First-principles data

* single Ag-for-Nb substitution 4.1 Å under the terminating Si plane of NbSi₂(101̄2): rev-vdW-DF2 height of Ag above the clean surface's top atoms -4.15 Å, displacement of Ag from the lattice site 0.03 Å, distance from Ag to the nearest Si 2.69 Å, distance from Ag to the nearest Nb 3.20 Å, Bader charge of Ag -0.27 e, largest displacement of a host atom 0.22 Å
* wurtzite CdS, interstitial tungsten atom: r²SCAN+rVV10 with HSE06 band edges (remark: a lower state may be missing; a further charge may be stable) highest stable charge 3 e, lowest stable charge 0.00 e
* the gas-phase dissociative electron attachment e⁻ + ZrCl3(O2CH) → ZrCl2(O2CH) + Cl⁻: B2GP-PLYP-D3(BJ)//ωB97X-D3(BJ) (remark: not checked against measurements) thermochemical threshold energy at 0 K 1.24 eV
* amorphous In-Zn oxide (In:Zn = 1:3), O atom (bonded to 2 In and 2 Zn; 3.19 Å from the defect) at an O vacancy holding one H (charge +1; as H on metal; the missing O was bonded to 2 In and 1 Zn; nearest metals Zn at 1.8 Å, In at 2.1 Å, Zn at 2.7 Å, In at 2.7 Å and Zn at 2.9 Å): HSE06 on r²SCAN geometries (remark: such values missed their lab check; a learned potential made the glass; includes a lasting rearrangement of the glass; the sign means little, as η is near 1) quadrupole coupling C_Q of ¹⁷O 1.78 MHz
* Ir(111), with a quarter layer of O in fcc hollows (2×2), Cl atom (in Cl2Si; bonded to Si) of reacted SiHCl3 (split into Cl2Si (on Ir and O), H (on O) and Cl (on Ir)), coverage 0.98 per nm²: r²SCAN on r²SCAN+rVV10 geometries (remark: other products may be lower) Bader charge of Cl (ground state) -0.73 e, Bader charge of Cl (with the core hole, counting its charge) -0.03 e, adsorbate's gain of Bader electrons with the core hole (which overstates the charge transfer) 0.77
* cleavage of hydrogen from surface-bound CHCHCHC, with CCHCHC and H both staying adsorbed, on θ-CuAl₂(001) terminated by aluminum: optB88-vdW//rev-vdW-DF2 (remark: the same calculation in rev-vdW-DF2 missed its lab check) activation barrier from the adsorbed reactant 1.32 eV
* 4H-SiC, titanium at the silicon position next to a carbon vacancy, on the hexagonal site of C and the quasi-cubic site of Si, net spin 1 μB at charge -1 and 0 μB at charge -2: HSE (remark: such barriers missed their lab check, and real ones can be far lower) classical capture barrier from the configuration-coordinate curves (electron capture at charge -1) 0.06 eV, Marcus capture barrier (electron capture at charge -1) 0.05 eV, Marcus capture barrier (hole capture at charge -2) 2.26 eV
* gas-phase dissociative electron attachment e⁻ + HfPhCl3 → HfPhCl2 + Cl⁻: r²SCAN-D4//ωB97X-D3(BJ) (remark: not checked against measurements) thermochemical threshold energy at 0 K 1.83 eV
* monoclinic (P21/c) Hf₀.₅Zr₀.₅O₂ with Al on 12.5% and Ce on 6.25% of cation sites and compensating vacancies on 3.12% of O sites, stress-free, one quasi-random Hf13Zr13Al4Ce2O62 cell: r²SCAN+rVV10 effective coordination number of Ce 6.3, mean bond length of Ce 2.270 Å, effective coordination number of O 3.2, mean bond length of O 2.092 Å
* hydroxylated monoclinic ZrO2(001), with 7.5 bridging OH per nm², reaction O-H* + O-Hf(NEtMe)3* → (O)2Hf(NEtMe)2* + HNEtMe (later ligand exchange; following O-H* + Hf(NEtMe)4 → O-Hf(NEtMe)3* + HNEtMe; the grafted Hf is bonded to two O and one OH of the surface), 1.07 nm² cell: r²SCAN+rVV10 (remark: this method missed its lab check on barriers) activation barrier 0.42 eV, reverse barrier (from the adsorbed products) 1.31 eV, overall barrier (largest rise from any state to a later one, desorption included) 1.35 eV
* Al(CH₃) adsorbate on Rh(211): RPBE//rev-vdW-DF2 (remark: the same calculation in rev-vdW-DF2 missed its lab check) formation energy (against Al(s), CH4(g) and H2(g)) -1.48 eV
* gas-phase reaction Al(CH3CH(CH2)CH3)2F → AlH(CH3CH(CH2)CH3)F + CH3C(CH2)CH3: transition-state theory on CCSD(T)//PBE0-D3(BJ) with Lindemann falloff (remark: the same calculation in ωB97M-V missed its lab check on main-group rates) log10 of the rate constant in s⁻¹ (300 °C, in 100 Pa of N2) 1.4